DFT results

With PET-OMat-S (machine-learned potential), we obtain for tetragonal In2GaAs3 in #119 a cell volume per atom of 27.7 Å³ per atom.
Calculations on W2MoReS8 in Imm2 (-1.2% uniaxial strain along [100]) with PBE+D3(BJ) yield a density of electronic states g(E) within roughly 0.4 eV on either side of the Fermi level of 0.224 states/eV per atom, an energy relative to the unstrained structure of 1.498 meV/atom and a uniaxial tensile stress (negative in compression) of -2.388 GPa.
With GGA-PBE, we obtain for tetragonal SiGe in #119 a density of 4.846 g/cm3, a ⟨dNN⟩ of 2.599 Å, a cell parameter a of 5.013 Å, a lattice parameter c of 2.747 Å and an average distance from the Ge site to its 6 nearest neighbors of 2.648 Å.
With DFT-LDA, we obtain for VMo3P4 in Pmm2 (+1% uniaxial strain along [001]) a density of electronic states g(E) within roughly 0.2 eV on either side of the Fermi level of 0.563 states/eV per atom.